ScY5Se3S3 (space group Cm) by r²SCAN => average distance between Sc and its 6 nearest neighbours 2.790 Å, average distance between Y and its 6 nearest neighbours 2.822 Å
Sc3LuC2F4 (space group Cm) by r²SCAN+D3(BJ) => average distance between Sc and its 6 nearest neighbours 2.243 Å, average distance between Lu and its 6 nearest neighbours 2.306 Å
Bi3ScLu5Te3 (space group Cm) by r²SCAN => average distance between Sc and its 6 nearest neighbours 3.012 Å, average distance between Lu and its 6 nearest neighbours 3.053 Å